Computed values

| Formula | Case | Theory | Remark | C_Q(¹⁷O) [MHz] |
|---|---|---|---|---|
| amorphous InGaZnO4 | O atom (bonded to 2 In and 1 Ga; 1.41 Å from the defect) at an O vacancy holding two H (charge +2; as one H on metal and a hydroxyl; the missing O was bonded to 3 In; nearest metals In at 2.0 Å, In at 2.1 Å, In at 2.3 Å, Zn at 3.1 Å and In at 3.2 Å) | HSE06 on r²SCAN geometries | such values missed their lab check; a learned potential made the glass | 3.18 |